Calculated properties

compound & case & theory & remark & result \\
\hline
bare Cu(111) & reaction Hf(OiPr)4 → C12H27HfO4* + H* (by C-H scission; Hf(OiPr)4 = tetraisopropoxohafnium), 1.48 nm² cell & r²SCAN+rVV10 & - & d$_{TS}$(C–H) of the bond cleaved in the reaction 1.74 Å; lower bound on the imaginary frequency along the reaction coordinate at the transition state 471 cm-1 \\
clean (110) facet of W & reaction Ru(dmpd)2 → C14H21Ru* + H* (by C-H scission; Ru(dmpd)2 = bis(2,4-dimethylpentadienyl)ruthenium), slab cell with a surface area of 1.13 nm² & r²SCAN+rVV10 & crowded by its periodic images & d$_{TS}$(C–H) of the bond cleaved in the reaction 1.44 Å; lower bound on the imaginary frequency along the reaction coordinate at the transition state 973 cm-1; ZPE(TS) − ZPE(separated reactants) -0.52 eV \\
bare Ru(0001) & reaction HCOOH → CHO2* + H* (by C-H scission), 1.01 nm² cell & r²SCAN+rVV10 & the saddle may be that of another motion & d$_{TS}$(C–H) of the bond cleaved in the reaction 1.09 Å; lower bound on the imaginary frequency along the reaction coordinate at the transition state 85 cm-1 \\